crystal & case & method & remark & gallium-71 quadrupolar coupling C_Q [MHz] \\
\hline
amorphous InGaZnO4 (cooled at 270 K/ps) & Ga atom (bonded to 4 O; 3.91 Å from the defect) at an O vacancy holding one H (charge -1; as H on metal; the missing O was bonded to 2 In and 2 Zn; nearest metals Zn at 1.8 Å, In at 2.1 Å, Zn at 2.1 Å, In at 2.4 Å and Ga at 3.3 Å) & LAK on r2SCAN geometries & such values missed their lab check; a learned potential made the glass; it may ionize in a larger cell; metals trap two of the electrons, and in HSE06 such forms are almost never as stable as charge +1 & 14.0 \\